Compound & Case & Theory & Remark & Result \\
\hline
wurtzite AlN co-doped with Li (12.5% of cation sites) and P (12.5% of cation sites) & fully relaxed, one Al36Li6P6N48 SQS, lowest unconstrained polarization switching pathway found for 48 f.u. & DFT-LDA & not checked against measurements & polarization switching barrier 47.9 meV per formula unit \\
wurtzite GaN co-doped with Li (8.33% of cation sites) and Ti (16.7% of cation sites) & σ = 0, Ga36Ti8Li4N48 SQS (one configuration), homogeneous P reversal, wurtzite → h-BN-like → inverted wurtzite & HSE06 on r2SCAN+rVV10 geometries & not checked against measurements & polarization switching barrier 294.7 meV per formula unit \\
ferroelectric orthorhombic (Pca2_1) ZrO2 with 1.56% uncompensated oxygen vacancies (per O site) & biaxially strained (0%) (111) film, Zr32O63 cell, single-domain reversal with O anions crossing the cation planes, through the Pbcm structure & r2SCAN meta-GGA & not checked against measurements & polarization switching barrier 138.4 meV per formula unit; end-point energy difference of the switching path (final minus initial) at fixed dopant arrangement 0.0 meV per formula unit; spontaneous polarisation along c, taken as half the switched charge 67.1 μC/cm² \\
Pca2₁ HfO2 with 6.25% Gd on cation sites, compensated by vacancies on 1.56% of O sites & ε = +1% (biaxial), (111) film, Hf30Gd2O63 SQS supercell, uniform P reversal, oxygen moving across the cation planes via a Pbcm structure & HSE06 on r2SCAN+rVV10 geometries & not checked against measurements & polarization switching barrier 191.0 meV per formula unit \\
wurtzite AlN co-doped with Ga (16.7% of cation sites) and Gd (16.7% of cation sites) & σ = 0, Al32Ga8Gd8N48 SQS (one configuration), homogeneous P reversal, wurtzite → h-BN-like → inverted wurtzite & DFT-LDA & not checked against measurements & polarization switching barrier 249.8 meV per formula unit; end-point energy difference of the switching path (final minus initial) at fixed dopant arrangement 1.9 meV per formula unit \\
w-Zn0.67Mg0.33O with 8.33% Se on the anion sublattice & σ = 0, Zn32Mg16O44Se4 SQS (one configuration), homogeneous P reversal, wurtzite → h-BN-like → inverted wurtzite & DFT-LDA & not checked against measurements & polarization switching barrier 110.8 meV per formula unit; end-point energy difference of the switching path (final minus initial) at fixed dopant arrangement 8.1 meV per formula unit; spontaneous polarisation along c, taken as half the switched charge 80.8 μC/cm² \\
Si- and Ti-codoped o-HfO2 (Pca2₁), Si at 6.25% and Ti at 6.25% of the cation sublattice & zero stress, single Hf28Si2Ti2O64 SQS, homogeneous polarization switching via the tetragonal phase & r2SCAN+rVV10 & not checked against measurements; the polar phase is strongly distorted; the tetragonal structure is distorted & polarization switching barrier 25.8 meV per formula unit; end-point energy difference of the switching path (final minus initial) at fixed dopant arrangement 18.5 meV per formula unit; spontaneous polarisation along c, taken as half the switched charge 33.7 μC/cm² \\
polar orthorhombic (Pca21) ZrO2 with Sr on 3.12% of the cation sites, compensating vacancies on 1.56% of the O sites and uncompensated vacancies on 3.12% of the O sites & stress-free, one quasi-random Zr31SrO61 cell, uniform polarization reversal through the tetragonal structure & DFT (PBEsol) & not checked against measurements & polarization switching barrier 38.7 meV per formula unit; end-point energy difference of the switching path (final minus initial) at fixed dopant arrangement 30.6 meV per formula unit; spontaneous polarisation along c, taken as half the switched charge 46.9 μC/cm² \\
Pca2₁ ZrO2 with 6.25% Er on cation sites, compensated by vacancies on 1.56% of O sites & (001) film, -2% biaxial strain, Zr30Er2O63 SQS cell, homogeneous polarization switching via the tetragonal phase & DFT (PBEsol) & not checked against measurements & polarization switching barrier 29.5 meV per formula unit; end-point energy difference of the switching path (final minus initial) at fixed dopant arrangement 13.5 meV per formula unit; spontaneous polarisation along c, taken as half the switched charge 54.4 μC/cm² \\
Y- and V-codoped o-HfO2 (Pca2₁), Y at 9.38% and V at 9.38% of the cation sublattice & 0 GPa, one Hf26Y3V3O64 quasirandom supercell, spatially uniform +P to −P switching, cross-plane oxygen motion through Pbcm & r2SCAN+rVV10 & not checked against measurements & polarization switching barrier 120.4 meV per formula unit; end-point energy difference of the switching path (final minus initial) at fixed dopant arrangement 8.3 meV per formula unit; spontaneous polarisation along c, taken as half the switched charge 80.2 μC/cm² \\
Ge- and Ti-codoped o-Hf0.5Zr0.5O2 (Pca2₁), Ge at 6.25% and Ti at 6.25% of the cation sublattice & 0 GPa, one Hf14Zr14Ge2Ti2O64 quasirandom supercell, spatially uniform +P to −P switching, cross-plane oxygen motion through Pbcm & DFT (PBEsol) & not checked against measurements & polarization switching barrier 141.6 meV per formula unit; end-point energy difference of the switching path (final minus initial) at fixed dopant arrangement 0.5 meV per formula unit; spontaneous polarisation along c, taken as half the switched charge 79.4 μC/cm² \\
wurtzite GaN co-doped with Ca (25% of cation sites) and Sn (25% of cation sites) & fully relaxed, one Ga24Ca12Sn12N48 SQS, lowest unconstrained polarization switching pathway found for 48 f.u. & DFT (PBEsol) & not checked against measurements & polarization switching barrier 63.9 meV per formula unit \\